Simulation summary

According to ωB97M-V//r2SCAN+rVV10, the ligand transfer F* + SiBr4 → Br* + SiFBr3, which hands Br to a top Zr atom (originally bonded to 6 F) on β-ZrF4(-111) surface (1.80 nm² surface cell) (remark: not checked against measurements) has an adsorption energy before reaction (negative if bound) of -0.54 eV, a reaction energy (from the separated reactants to the separated products) of -0.23 eV, a reaction energy (from the separated reactants to the adsorbed products, before desorption) of -0.79 eV and a desorption energy of the gaseous product of 0.56 eV. According to rev-vdW-DF2, the reaction IrF6* → IrF5* + F* on Si-terminated IrSi(011) (axes b < a < c) precovered with 7.6 I per nm² (1.57 nm² cell) (remark: this method missed its lab check on clean surfaces' barriers; the layer rearranges into a higher form than its reference, and a lower one may exist; the clean surface's value is doubtful) has an energy of the transition state less that on the clean surface, both relative to the gas of 1.99 eV. According to rev-vdW-DF2, H loss from N(CH3)2* to give CH3NCH2* and H* on the Si-terminated (10-12) facet of TaSi2 already carrying 11.8 Si adatoms per nm² (surface cell area 1.53 nm²) (remark: this method missed its lab check on clean surfaces' barriers) has an activation barrier from the adsorbed reactant of 1.37 eV, a reverse activation barrier from the separately adsorbed products of 1.62 eV and an energy of the transition state less that on the clean surface, both relative to the gas of 0.01 eV. At the PBEsol on HSE06 geometries level, a pair made of an O-site vacancy and a Na dopant on a Mg site in MgO (charge 0, spin 1/2, about C4v symmetry, nucleus: Mg with 5 O at 2.03 to 2.09 Å, with the most spin) shows a quadrupole coupling eQVzz/h of ²⁵Mg of 5.10 MHz and a net spin on the atom (in its Voronoi cell) of 0.148 electrons. According to HISS, a near-interfacial V_Si center in a Si2N2O-on-Si(001) stack (0.9 Å into the Si from interface 2, at a site bonded to 1 N + 1 O + 2 Si) (remark: one site in one model; shallow levels aren't counted; the carrier is trapped on other atoms nearby; a broken-symmetry spin state) has a stable charge with the Fermi level at the VBM of Si of 1 e and a stable charge with the Fermi level at the CBM of Si of -1 e. According to G0W0@ωB97X-D3(BJ)//ωB97X-D3(BJ), gaseous Mo(N2) (name: (dinitrogen)molybdenum) (remark: not checked against measurements) has a binding energy of occupied level 1 (counted from the highest, with levels of like energy grouped) of 7.1 eV, a binding energy of occupied level 2 (counted from the highest, with levels of like energy grouped) of 8.2 eV, a binding energy of occupied level 3 (counted from the highest, with levels of like energy grouped) of 15.7 eV, a binding energy of occupied level 4 (counted from the highest, with levels of like energy grouped) of 16.9 eV, a binding energy of occupied level 5 (counted from the highest, with levels of like energy grouped) of 19.1 eV and a binding energy of occupied level 6 (counted from the highest, with levels of like energy grouped) of 34.9 eV. According to PBEsol on HSE06+D3(BJ) geometries, an O dangling bond (backed by one Al) (charge -1; 1.4 Å into the amorphous Al2O3 from the interface; nearest its centre are O at 0.0 Å, H at 1.6 Å and Al at 1.7 Å) in a stack of amorphous Al2O3 on monolayer WSe2 (remark: atoms' shifts narrowly missed their lab check; one small model of the interface; includes a wider rearrangement of the stack; a bond of the stack has broken) has an initial-state O 1s binding-energy shift caused by the defect (one atom 0.0 Å from the defect's centre) of -1.29 eV, an initial-state Al 2p binding-energy shift caused by the defect (one atom 1.7 Å from the defect's centre) of -0.19 eV, an initial-state Al 2p binding-energy shift caused by the defect (one atom 1.8 Å from the defect's centre) of 0.17 eV, an initial-state O 1s binding-energy shift caused by the defect (one atom 2.3 Å from the defect's centre) of 0.52 eV, an initial-state O 1s binding-energy shift caused by the defect (one atom 2.5 Å from the defect's centre) of -0.37 eV and an initial-state O 1s binding-energy shift caused by the defect (one atom 2.7 Å from the defect's centre) of -0.48 eV. At the RPBE ΔSCF on r2SCAN+rVV10 geometries level, a W atom (in C5O5W; bonded to 5 C, and to 3 Ir of the surface) of the adsorbed product of the step W(CO)6 → W(CO)5* + CO* on bare Ir(111) (coverage 0.98 per nm²) (remark: its lab check passed, but had no case like this; its calibration, in a metal, may not carry over; the product may have lower forms; less sure for a transition metal in a compound) shows a core-level W 4f7/2 binding energy (from the Fermi level, calibrated to one measured line) of 30.99 eV. According to HSE06 ΔSCF on r2SCAN geometries, a Ga atom (with a share of the trapped electrons; neighbours O at 1.89, 1.93 and 1.95 Å; nearest metal In at 2.71 Å; 1.59 Å from the defect) at an O vacancy (charge 0; the missing O was bonded to 1 In and 2 Ga; nearest metals Ga at 1.6 Å, In at 1.7 Å, Ga at 1.9 Å, Ga at 3.0 Å and Ga at 3.4 Å) in a-InGaO (In:Ga = 1:2) (remark: not checked against measurements; a learned potential made the glass) has a core-level Ga 2p binding-energy shift (relative to its element's mean in the defect-free film) of -0.42 eV. According to HSE06 (relaxed in HSE06), fluorine substituting for oxygen in amorphous indium zinc oxide with In:Zn = 1:5 (remark: a learned potential made the glass; not checked against measurements; the sites that gave a value needn't be typical) has a standard deviation over sites of the reaction energy of filling the O vacancy (from ½F2, charge 0 when empty and +1 when filled, Fermi level at the conduction band minimum) of 0.34 eV and a standard deviation over sites of the reaction energy of filling the O vacancy (from ½F2, charge +2 when empty and +1 when filled, Fermi level at the conduction band minimum) of 0.34 eV. At the HSE06 on r2SCAN+rVV10 geometries level, antipolar o-HfO2 (Pbca) with 12.5% of cation sites occupied by Al and 6.25% by Mo (cell and ions relaxed to zero stress, single Hf26Al4Mo2O64 SQS cell) (remark: not checked against measurements) shows a calculated band gap (counting any defect levels) of 3.1 eV. At the r2SCAN level, an O atom (bonded to 2 In, 1 Ga and 1 Zn at 1.92 to 2.36 Å) in amorphous In-Ga-Zn oxide (In:Ga:Zn = 2:3:1) (defect-free, quenched sample 6) (remark: such values missed their lab check; a learned potential made the glass; the sign means little, as η is near 1) shows a quadrupole coupling C_Q of ¹⁷O of 1.32 MHz and a field-gradient asymmetry η of 0.90. At the HSE06-D3(BJ)//r2SCAN+rVV10 with a CCSD(T) cluster correction level, the etch step (*CH2)2(*O)SiF + HF(g) + H2O(g) → (*CH2)2SiF2 + *OH + H2O(g) (HF breaking the Si-O back bond, with H2O as the proton's relay; CH2 in place of two of the site's O neighbours) on α-cristobalite SiO2(101) with 4.9 single silanols per nm² (1.63 nm² cell) (remark: r2SCAN+rVV10 missed its lab check on barriers; a higher saddle may lie on the way; a lower path may exist; the saddle covers only a later part of the step) shows an activation barrier (from the adsorbed state) of 2.51 eV and a transition-state energy (relative to the separated reactants) of 1.30 eV. At the PBEsol on rescaled r2SCAN geometries level, H at an interstitial site in Ta4N3 (space group I4/mmm, tetragonal) (in equilibrium with H2 at 1 bar, compound phases excluded) (remark: not checked against measurements; beyond the dilute limit, so only a formal value) shows a log10 of the solubility in H atoms per host atom (100 °C) of 2.5, a log10 of the solubility in H atoms per host atom (400 °C) of -0.3 and a log10 of the solubility in H atoms per host atom (800 °C) of -1.6. According to r2SCAN-D4//ωB97X-D3(BJ), the gas-phase dissociative ionization e⁻ + VEt3(OH) → VEt3 + OH⁺ + 2 e⁻ (remark: not checked against measurements) has a thermochemical threshold energy at 0 K of 17.45 eV. According to TASK, H-decorated P_Si near the interface of a HfO2/SiO2 stack on Si0.75Ge0.25(001) strained to the Si lattice (interface 1 (upper (001) face of Si0.75Ge0.25 under SiO2), 7.3 Å into Si0.75Ge0.25) (remark: one site in one model; shallow levels aren't counted; the passivant doesn't stay bonded at the defect; its depth differs with its charge) has a stable charge across the gap of Si0.75Ge0.25 of 0.00 e. At the r2SCAN+rVV10//rev-vdW-DF2 level, the H adatom on Si-terminated tetragonal MoSi2(112) at an initial I coverage of 6.5 nm⁻² (surface cell area 1.24 nm²) (remark: the same calculation in rev-vdW-DF2 missed its lab check on clean surfaces; the surface itself rearranges; the layer rearranges into a lower form than its reference) shows a formation energy (against H2(g)) of -0.15 eV and a change in adsorption energy from the clean surface (positive if weaker) of 0.48 eV. At the HSE06 level, a Si dopant on a Zr site in HfZrO4 (space group P-1, triclinic) (ordered alloy) (remark: this charge state isn't settled) shows a distance from the Si atom to its nearest neighbour, O (charge +4) of 1.68 Å and a displacement of the Si atom from the lattice site (charge +4) of 0.57 Å. At the HSE06 on r2SCAN geometries level, a Ga atom (bonded to 4 O at 1.80 to 1.84 Å) in amorphous In-Ga-Zn oxide (In:Ga:Zn = 1:1:4) (defect-free, quenched sample 5) (remark: such values missed their lab check; a learned potential made the glass) shows a quadrupole coupling C_Q of ⁷¹Ga of -12.4 MHz. According to r2SCAN + T-matrix, a Gd dopant on a Si site in 4H-SiC (4H, Si(k) site, q = -1) (remark: not checked against measurements; the defect's scattering is probably a little low; a charged defect's resonance can depend on the cell's size) has a lowest resonant phonon-scattering frequency (sharp or broad, from the scattering phase shifts) of 3.1 THz. At the ωB97M-V//ωB97X-D3(BJ) level, the gas-phase oxidative addition TaHCp2 + NH3 → TaH2(NH2)Cp2 shows a Eckart tunneling factor at the highest transition state (100 °C, singlet path) of 3.8, a Eckart tunneling factor at the highest transition state (200 °C, singlet path) of 2.2, a Eckart tunneling factor at the highest transition state (300 °C, singlet path) of 1.7 and a Eckart tunneling factor at the highest transition state (400 °C, singlet path) of 1.5. According to HSE06, an Ir dopant on a Cd site in wurtzite CdSe (space group P6_3mc, hexagonal) has an emission width at 300 K (electron capture at charge +1) of 0.31 eV. At the HISS level, a Zn dopant on a Hf site in zircon-type HfSiO4 (N↑ − N↓ equivalent to 1 μB at q = +1 and 0 μB at q = 0) (remark: the same atoms are lower as another defect; from an extrapolated curve; such barriers missed their lab check, and real ones can be far lower) shows a classical capture barrier from the configuration-coordinate curves (hole capture at charge 0) of 0.04 eV and a Marcus capture barrier (hole capture at charge 0) of 0.04 eV. According to r2SCAN + T-matrix and Boltzmann transport, a Sr dopant on an In site in ZnInGaO4 (space group R3m, rhombohedral) (ordered structure, charge state -1, phonon-carrier scattering neglected, defect concentration 1×10²⁰ cm⁻³, directionally averaged) (remark: this method missed its lab check on dopants that give free carriers; the defect's scattering is probably a little low; the real, disordered material conducts heat much less well) has a lattice thermal conductivity at 300 K (free paths limited by boundaries to 20 nm) of 5.52 W/(m K), a lattice thermal conductivity at 300 K (free paths limited by boundaries to 100 nm) of 9.74 W/(m K) and a lattice thermal conductivity at 300 K (free paths limited by boundaries to 1000 nm) of 16.1 W/(m K). According to PBEsol ΔSCF on r2SCAN+rVV10 geometries, a surface Cu atom (bonded to O, and to Cl of the adsorbate; 0.5 Å below the adsorbate-free surface's top heavy atom) beside reacted AlMe2Cl (split into CH3AlCl (on Cu and O) and CH3O (with O from the slab, with no bond to the surface)) on bare Cu2O(111) (coverage 0.81 per nm²) (remark: its lab check passed, but had no case like this; another termination may be more stable; the surface is metastable, as it has a lower form; its calibration, in a metal, may not carry over; other products may be lower; less sure for a transition metal in a compound) has a core-level Cu 2p3/2 binding energy (from the vacuum level of the adsorbate-free surface, calibrated to one measured line) of 937.87 eV. At the r2SCAN on HSE06 geometries level, interstitial Ir in alpha-Al2O3 (space group R-3c) (charge +2, spin 1/2, about Ci symmetry) shows a net spin on all the Al atoms of 0.00 electrons, a net spin on all the Ir atoms of 0.65 electrons and a net spin on all the O atoms of 0.35 electrons. At the TASK level, P on Si's site with added H near the interface of SiO2 on Si(001) (model 3) (3.4 Å into the Si from interface 1) (remark: one site in one model; one charge is only metastable; the same calculation in HSE06 missed its lab check) shows a transition level above valence band of Si (+2/0) of -0.04 eV and a transition level above valence band of Si (+1/0) of -0.18 eV. According to DD-PBE0 on HSE06 geometries, In on Hf's site next to interstitial H in monoclinic HfO2 (space group P21/c) (charge -1, spin 1/2, about C1 symmetry, nucleus: In with 7 O at 2.09 to 2.37 Å, part of the defect, 4.22 Å from the atom with the most spin) (remark: this charge is never the stable one; the isotropic part lacks core polarization) has an isotropic ¹¹⁵In hyperfine coupling a of 5.55 MHz and an axial ¹¹⁵In hyperfine coupling b (A∥ = a + 2b) of 0.18 MHz. According to r2SCAN+rVV10, a free-standing brookite TiO2(210) slab with 4 cation layers (indexed with a = 9.2 Å, b = 5.4 Å, c = 5.1 Å, coverage of 4 HF per 73 Å² on each surface) (remark: not checked against measurements; these methods wrongly put other TiO2 phases below rutile) has an energy relative to the bulk rutile (P42/mnm) phase and free HF at 0 K of -128.3 meV per cation and an energy of the crystal that it was cut from relative to the bulk rutile (P42/mnm) phase of -15.8 meV per cation. At the r2SCAN level, an O atom (bonded to 3 In and 1 Zn; 3.05 Å from the defect) at interstitial H (charge -1; as a hydroxyl; nearest metals In at 2.4 Å, In at 2.5 Å, In at 2.6 Å, Zn at 2.6 Å and In at 2.9 Å) in a-InZnO (In:Zn = 2:1) (remark: not checked against measurements; a learned potential made the glass; the structure isn't a minimum in HSE06; it may ionize in a larger cell; metals trap two of the electrons, and in HSE06 such forms are almost never as stable as charge +1; includes a lasting rearrangement of the glass; without the cell's charged background, about 0.2 eV higher per unit of positive charge; with the core hole its sign may differ) shows an initial-state O 1s binding-energy shift (relative to its element's mean in the defect-free film) of -0.21 eV and an initial-state O 1s binding-energy shift (relative to the same atom without the defect) of 0.00 eV. According to r2SCAN, an O atom (bonded to 1 In and 2 Ga; 2.95 Å from the defect) at an O vacancy with one H 3.4 Å away (charge -1; as H on metal; the missing O was bonded to 1 Ga and 3 Zn; the metals nearest to the vacant site are Zn at 1.5 Å, Ga at 1.6 Å, Zn at 2.8 Å, Zn at 3.3 Å and Zn at 3.4 Å) in amorphous In-Ga-Zn oxide (In:Ga:Zn = 1:1:2) (remark: not checked against measurements; a learned potential made the glass; metals trap two of the electrons, and in HSE06 such forms are almost never as stable as charge +1; without the cell's charged background, about 0.2 eV higher per unit of positive charge; with the core hole its sign may differ) has an initial-state O 1s binding-energy shift (relative to its element's mean in the defect-free film) of 0.51 eV and an initial-state O 1s binding-energy shift (relative to the same atom without the defect) of 0.25 eV. According to ωB97M-V//ωB97X-D3(BJ), the gas-phase protolysis WHCp2(OH) + H2O → WCp2(OH)2 + H2 (remark: this method missed its lab check on transition metals' reaction enthalpies) has a reaction enthalpy at 298 K of 5.1 kJ/mol, a Gibbs energy of reaction at 100 °C and 1 bar of 19.7 kJ/mol, a Gibbs energy of reaction at 200 °C and 1 bar of 23.2 kJ/mol, a Gibbs energy of reaction at 300 °C and 1 bar of 26.4 kJ/mol and a Gibbs energy of reaction at 400 °C and 1 bar of 29.4 kJ/mol.